DFT results

* bare Co(0001) slab, surface Co atom (bonded to H and 9 Co, and to S of the adsorbate; 0.1 Å above the adsorbate-free surface's top heavy atom) beside reacted BuSH (split into C4H9S (on Co) and H (on Co)), coverage = 1.19/nm2: r2SCAN ΔSCF on r2SCAN+rVV10 geometries (remark: its lab check passed, but had no case like this; its calibration, in a metal, may not carry over; other products may be lower; about the mean of a spin-split line) Fermi-referenced Co 2p3/2 XPS binding energy calibrated to a single measured peak 778.30 eV